With HSE06, we obtain for a tetragonal Zn4CdO5(100) slab (space group I-4) (film 3.7 angstroms in thickness) an electron affinity (EA) of 4.39 eV.
With PBEsol+DMFT, we obtain for a trigonal RhLiKF6(11-20) slab (space group P312) (film 7.8 angstroms in thickness) a largest lasting magnetic moment of any d shell in the paramagnetic regime of 0.919 Bohr magnetons and a largest unscreened (instantaneous) d-shell local moment of 1.357 Bohr magnetons.